DFT results

Formula; System; Theory; Remark; Enthalpy at 298 K with respect to the infinitely separated reactants [kJ/mol]
post-reactive complex in the gas-phase abstraction reaction of RhF6 with SiH3 to give RhF5 and SiH3F; triplet; r²SCAN-D4//ωB97X-D3(BJ); not checked against measurements; -433.3
product complex (PC) of Si(OCH3)3(CH2CH2CH3)(g) + SiF(OSiH3)3(g) → SiF(OCH3)2(CH2CH2CH3)(g) + Si(OCH3)(OSiH3)3(g); "singlet; second reactant: a molecular model of a fluoride; surface modeled: silica"; ωB97M-V//ωB97X-D3(BJ); not checked against measurements; -39.3
product complex for the gas-phase protonolysis reaction CoCl2 + HI → CoClI + HCl; quartet; ωB97M-V//ωB97X-D3(BJ); not checked against measurements; -46.3
the reactant complex of the gas-phase reaction CH3C(O)OH + Si(NH2)(OSiH3)3 → NH3 + Si(OSiH3)3(OC(O)(CH3)); "singlet; second reactant: a molecular model of an amino group on oxide; surface modeled: silicon oxynitride"; PBE0-D3(BJ)//ωB97X-D3(BJ); not checked against measurements; -46.7
product complex (PC) for the ligand exchange ZrF4(g) + Al(CH3)3(g) → Zr(CH3)F3(g) + Al(CH3)2F(g); singlet; PBE0-D3(BJ)//ωB97X-D3(BJ); not checked against measurements; -121.0
the reactant complex of the gas-phase abstraction Ni(tmeda)Cl2 + CH3 → Ni(CH3N(CH2)CH2CH2N(CH3)CH3)Cl2 + CH4; "doublet; tmeda: tetramethylethylenediamine"; PBE0-D3(BJ)//ωB97X-D3(BJ); "not checked against measurements; spin-contaminated"; -53.4
an intermediate of the gas-phase ligand exchange MoO2Cl2 + AlI3 → MoO2ClI + AlClI2; singlet, with both the old and the new bonds; r²SCAN-D4//ωB97X-D3(BJ); not checked against measurements; -39.7
product complex (PC) for the ligand exchange CrO2Cl2(g) + Zn(C2H5)2(g) → CrO2(C2H5)Cl(g) + Zn(C2H5)Cl(g); singlet; PW6B95-D3(BJ)//ωB97X-D3(BJ); not checked against measurements; -141.6
gas-phase ligand-exchange intermediate (reactants RhCl(CO)2 + AlH(CH3)2, products RhH(CO)2 + Al(CH3)2Cl); singlet, with both the old and the new bonds; ωB97M-V//ωB97X-D3(BJ); not checked against measurements; -247.1
reactant complex of the gas-phase oxidative addition Ru(tmm)(CO)2 + SiH2Cl2 → RuH(SiHCl2)(tmm)(CO)2; "singlet; tmm: trimethylenemethane"; PBE0-D3(BJ)//ωB97X-D3(BJ); not checked against measurements; -64.1
the reactant complex of the gas-phase insertion HfCl4 + SiCl2 → Hf(SiCl3)Cl3; singlet; ωB97M-V//ωB97X-D3(BJ); not checked against measurements; -69.7
product complex (PC) for the ligand exchange ScCl3(g) + AlI3(g) → ScCl2I(g) + AlClI2(g); singlet; ωB97M-V//ωB97X-D3(BJ); not checked against measurements; -154.3
prereaction adduct in the vapor-phase silylation GaF3 + SiH2Cl2 → Ga(SiHCl2)F2 + HF; singlet; ωB97M-V//ωB97X-D3(BJ); not checked against measurements; -56.2
reactant-side complex (gas-phase ligand exchange, SiCl(CH3)3 + AlCl3 → SiCl2(CH3)2 + Al(CH3)Cl2); singlet; PW6B95-D3(BJ)//ωB97X-D3(BJ); not checked against measurements; -71.8
reactant-side complex (gas-phase ligand exchange, IrCl(CO)3 + Al(CH3)3 → Ir(CH3)(CO)3 + Al(CH3)2Cl); singlet; PBE0-D3(BJ)//ωB97X-D3(BJ); not checked against measurements; -51.7
the reactant complex of the gas-phase addition VOCl3 + BH3 → VH(BH2O)Cl3; singlet; r²SCAN-D4//ωB97X-D3(BJ); not checked against measurements; -66.1
gas-phase ligand-exchange intermediate (reactants AlCl3 + Al(CH3)3, products Al(CH3)Cl2 + Al(CH3)2Cl); singlet, with both the old and the new bonds; PBE0-D3(BJ)//ωB97X-D3(BJ); not checked against measurements; -132.4
PtCl2(CO)···SiH2Cl2 precursor complex on the gas-phase oxidative-addition pathway to Pt(SiH2Cl)Cl3(CO); singlet; ωB97M-V//ωB97X-D3(BJ); not checked against measurements; -90.8
intermediate of the gas-phase ligand exchange Ir(acac)(CO)2 + BH3 → IrH(CO)2 + BH2OC(CH3)(CHC(CH3)(O)); "singlet, with both the old and the new bonds; acac: acetylacetonate"; ωB97M-V//ωB97X-D3(BJ); not checked against measurements; -56.5
reactant-side complex (gas-phase ligand exchange, MoO2Br2 + Al(CH3)2Cl → MoO2BrCl + Al(CH3)2Br); singlet; PBE0-D3(BJ)//ωB97X-D3(BJ); not checked against measurements; -76.5
reactant complex of the gas-phase ligand exchange MoH2Cp2 + Zn(C2H5)2 → MoH(C2H5)Cp2 + ZnH(C2H5); singlet; PW6B95-D3(BJ)//ωB97X-D3(BJ); not checked against measurements; -45.2
product complex of the gas-phase ligand exchange Pt(MeCp)(CH3)3 + AlCl3 → Pt(MeCp)(CH3)2Cl + Al(CH3)Cl2; singlet; PBE0-D3(BJ)//ωB97X-D3(BJ); not checked against measurements; -65.7
product complex of the gas-phase reaction RuCp2 + SiH(NH2)3 → RuHCp + Si(NH2)3(cyclo[CHCHCHCHCH]); "singlet; second reactant: a molecular model of a hydride on nitride; surface modeled: silicon nitride"; PBE0-D3(BJ)//ωB97X-D3(BJ); not checked against measurements; 72.1
reactant-side complex (gas-phase ligand exchange, Ta(CH3)3Cl2 + BH3 → TaH(CH3)3Cl + BH2Cl); singlet; ωB97M-V//ωB97X-D3(BJ); not checked against measurements; -106.5
product complex (PC) for the ligand exchange AlF3(g) + AlH(CH3)2(g) → AlHF2(g) + Al(CH3)2F(g); singlet; ωB97M-V//ωB97X-D3(BJ); not checked against measurements; -221.5
the reactant complex of the gas-phase abstraction Ru(EtCp)(dmpd) + CH3 → Ru(cyclo[C(CH2CH2)CHCHCHCH])(dmpd) + CH4; "doublet; dmpd: 2,4-dimethylpentadienyl"; PW6B95-D3(BJ)//ωB97X-D3(BJ); not checked against measurements; -26.4
pre-reactive complex of WOF4 and BH3 in their gas-phase addition to form WH(BH2O)F4; singlet; PBE0-D3(BJ)//ωB97X-D3(BJ) (ωB97X-V for some structures); not checked against measurements; -49.5
reactant complex of the gas-phase ligand exchange RuCp2 + AlCl3 → RuCpCl + AlCpCl2; singlet; PBE0-D3(BJ)//ωB97X-D3(BJ); not checked against measurements; -66.3
the product complex of the gas-phase abstraction NbCl5 + CH3 → NbCl4 + CH3Cl; doublet; ωB97M-V//ωB97X-D3(BJ); not checked against measurements; -123.8
pre-reactive complex in the gas-phase insertion reaction of GaF3 with SiF2 to give Ga(SiF3)F2; singlet; ωB97M-V//ωB97X-D3(BJ); not checked against measurements; -100.8
intermediate of the gas-phase ligand exchange Ni(tmeda)Cl2 + AlH3 → NiH(tmeda)Cl + AlH2Cl; "triplet, with both the old and the new bonds; tmeda: tetramethylethylenediamine"; PBE0-D3(BJ)//ωB97X-D3(BJ); not checked against measurements; -139.4
product complex (PC) of SiCl3(CH2CH2CH3)(g) + Si(NH2)(OSiH3)3(g) → SiCl2(NH2)(CH2CH2CH3)(g) + SiCl(OSiH3)3(g); "singlet; second reactant: a molecular model of an amino group on oxide; surface modeled: silicon oxynitride"; ωB97M-V//ωB97X-D3(BJ); not checked against measurements; -30.9